DFT results

2H-tungsten(IV) selenide, Sc on the W site by DD-RSH-CAM (remark: less sure for a partly filled d or f shell; this method missed its lab check) → acceptor level (0/−1) above Ev 0.42 eV, acceptor level (0/−1) below Ec 1.09 eV, double acceptor level (−1/−2) above Ev 0.86 eV, double acceptor level (−1/−2) below Ec 0.65 eV
rutile GeO2 in P42/mnm, interstitial Cl by r2SCAN with HSE06 band edges (remark: a lower state may be missing; an unsure finite-size correction; a charge may not be stable; the host's gap may be too narrow) → triple donor level (+3/+2) above Ev 1.19 eV, triple donor level (+3/+2) below Ec 2.57 eV
zircon-type hafnium orthosilicate, W interstitial by hybrid DFT (HSE06) (remark: a lower state may be missing; spin-orbit coupling matters here, and is left out; less sure for a partly filled d or f shell; the host's gap may be too narrow; this method missed its lab check) → transition level (−2/−4) above Ev 6.19 eV, transition level (−2/−4) below Ec 1.03 eV
4H-carborundum in P63mc, #186, Rh on the Si site, on the 2b site with 4 C neighbours at a mean 1.89 Å by G0W0@r2SCAN + r2SCAN relaxation energies (remark: less sure for a partly filled d or f shell; the host's gap may be too narrow; not converged with the cell's size; not checked against measurements) → donor level (+1/0) above Ev 1.75 eV
cubic diamond (carbon), C self-interstitial neighboring the C self-interstitial, in its lowest form at each charge by DFT (r2SCAN) → acceptor level (0/−1) above Ev 4.10 eV, pressure coefficient of ε(0/-1) − EV 11 meV/GPa, linear pressure coefficient of E_CBM − ε(0/-1) -6 meV/GPa
polar orthorhombic hafnium dioxide in Pca21, #29, Mg on the Hf site neighboring Si on the Hf site, in its lowest form at each charge by hybrid DFT (HSE06) (remark: its two charges lie on unlike sites or axes; not checked against measurements) → triple acceptor level (−2/−3) above Ev 5.16 eV, pressure coefficient of ε(-2/-3) − EV 54 meV/GPa, linear pressure coefficient of E_CBM − ε(-2/-3) -45 meV/GPa
Se_Sn substitutional impurity in free-standing monolayer SnSe with a puckered honeycomb lattice by r2SCAN+rVV10 + spin-orbit coupling (remark: the same atoms are lower as another defect; such values missed their lab check) → transition level (+2/0) above Ev -0.18 eV, transition level (+2/0) below Ec 1.48 eV, Fermi-level position of the +2/0 charge-state transition, with the vacuum level as zero -4.83 eV
isolated Au adatom on an unsupported SnO monolayer by rev-vdW-DF2 (remark: its spin or shape changed in this method; such values missed their lab check) → double acceptor level (−1/−2) above Ev 3.90 eV, double acceptor level (−1/−2) below Ec -0.85 eV, Fermi-level position of the -1/-2 charge-state transition, with the vacuum level as zero -1.68 eV
BN (boron nitride) in F-43m, #216, La on the B site by hybrid DFT (HSE06) (remark: not converged with the cell's size; less sure for a partly filled d or f shell; the host's gap may be too narrow) → donor level (+1/0) above Ev 0.82 eV, donor level (+1/0) below Ec 4.97 eV
GaN (gallium(III) nitride), Mg on the Ga site by DD-RSH-CAM (remark: this method missed its lab check) → acceptor level (0/−1) above Ev 0.68 eV, acceptor level (0/−1) below Ec 2.95 eV [expt.: GaN (P63mc): defect level above the valence band = 0.17 eV (for Mg, acceptor, ion-implanted), defect level below the conduction band = 0.355 eV (for Mg, trap from generic Mg-related defect, not the shallow acceptor)]
A-lanthanum(III) oxide, Si on the O site, on the 2d site with 4 La + 3 O neighbours at a mean 2.60 Å by DD-RSH-CAM (remark: r2SCAN misplaces the host's 4f levels; a charge may not be stable; the host's gap may be too wide) → transition level (+5/+4) above Ev 3.93 eV, transition level (+5/+4) below Ec 2.35 eV
Pb on S's site in free-standing monolayer 2H-MoS2 by hybrid DFT (HSE06) (remark: such values missed their lab check) → double donor level (+2/+1) above Ev -0.42 eV, double donor level (+2/+1) below Ec 2.64 eV, Fermi-level position of the +2/+1 charge-state transition, with the vacuum level as zero -6.79 eV, donor level (+1/0) above Ev 0.48 eV, donor level (+1/0) below Ec 1.74 eV, Fermi-level position of the +1/0 charge-state transition, with the vacuum level as zero -5.90 eV
Ti on Mo's site beside a vacancy of Se in free-standing monolayer 2H-MoSe2 by r2SCAN+rVV10 + spin-orbit coupling (remark: such values missed their lab check) → double acceptor level (−1/−2) above Ev 1.45 eV, double acceptor level (−1/−2) below Ec 0.01 eV, Fermi-level position of the -1/-2 charge-state transition, with the vacuum level as zero -4.03 eV
InGaZnO4 (indium gallium zinc oxide) in P2/m, #10, Si on the Ga site neighboring antisite Zn on the Ga sublattice, with its cations ordered, in its lowest form at each charge by HSEsol (remark: not checked against measurements) → donor level (+1/0) above Ev 0.22 eV, pressure coefficient of ε(+1/0) − EV -15 meV/GPa, linear pressure coefficient of E_CBM − ε(+1/0) 37 meV/GPa
CH_S in free-standing monolayer 1T-SnS2 by hybrid DFT (HSE06) (remark: the defect holds the carrier little better than the perfect sheet does; such values missed their lab check) → double donor level (+2/+1) above Ev 0.06 eV, double donor level (+2/+1) below Ec 2.47 eV, Fermi-level position of the +2/+1 charge-state transition, with the vacuum level as zero -7.39 eV
added ruthenium atom in amorphous silicon oxycarbide with 9% C and no H, mean over cells' lowest sites by DD-PBE0 on r2SCAN geometries (remark: not checked against measurements; the glass is a bond-switching model; this method may prefer other sites) → triple donor level (+3/+2) above Ev 0.93 eV, double donor level (+2/+1) above Ev 2.53 eV, donor level (+1/0) above Ev 3.60 eV
beta-trisilicon tetranitride, Si vacancy defect, net spin 1 μB at charge -3 and 0 μB at charge -4 by hybrid DFT (HSE06) (remark: an unsure charge correction) → transition level (−3/−4) above Ev 3.36 eV, transition level (−3/−4) below Ec 2.41 eV
α-germanium monotelluride in R3m, #160, I on the Te site by r2SCAN+rVV10 with HSE06 band edges + a hydrogenic model with r2SCAN's band mass (remark: spin-orbit coupling matters here, and is left out; this method missed its lab check) → donor level (+1/0) above Ev 0.72 eV, donor level (+1/0) below Ec 0.00 eV
monoclinic zirconium oxide in P21/c, #14, B on the O site, on the 4e site with 3 Zr + 1 O neighbours at a mean 2.21 Å by r2SCAN with HSE06 band edges (remark: an unsure finite-size correction; the host's gap may be too narrow) → transition level (+5/+3) above Ev 3.23 eV, transition level (+5/+3) below Ec 1.98 eV
alpha-Al2O3 in R-3c, interstitial H next to interstitial H, in its lowest form at each charge by hybrid DFT (HSE06) (remark: not checked against measurements) → transition level (+2/0) above Ev 4.11 eV, pressure coefficient of ε(+2/0) − EV -11 meV/GPa, linear pressure coefficient of E_CBM − ε(+2/0) 62 meV/GPa
Si (elemental silicon), single vacancy neighboring a single vacancy, net spin 1 μB at charge -1 and 0 μB at charge -2 by HISS (remark: the spin is unsure; may be a broken-symmetry spin state; this method missed its lab check) → double acceptor level (−1/−2) above Ev 1.16 eV, double acceptor level (−1/−2) below Ec 0.26 eV
ordered Hf0.5Zr0.5O2 in Cmmm, #65, As interstitial by hybrid DFT (HSE06) (remark: a lower state may be missing; the guest may have taken a host atom's site; an unsure finite-size correction; the host's gap may be too narrow; this method missed its lab check) → transition level (+5/+3) above Ev 2.20 eV, transition level (+5/+3) below Ec 3.11 eV
free-standing 1T-HfS2 monolayer with Te at the S site by dielectric-dependent range-separated hybrid r2SCAN (remark: depends on the cell's size; one charge is never the lowest in HSE06 (negative U); a charge is only barely stable; such values missed their lab check) → donor level (+1/0) above Ev 0.57 eV, donor level (+1/0) below Ec 2.48 eV, Fermi-level position of the +1/0 charge-state transition, with the vacuum level as zero -6.92 eV
AlN (aluminium nitride), antisite N on the Al sublattice, in its lowest form at each charge by DFT (r2SCAN) (remark: not checked against measurements) → donor level (+1/0) above Ev 1.72 eV, pressure coefficient of ε(+1/0) − EV 3 meV/GPa, linear pressure coefficient of E_CBM − ε(+1/0) 39 meV/GPa